- cadmium metal (Fm-3m): SCAN N(E) within ~0.2 eV of E_F 0.379 states/eV per atom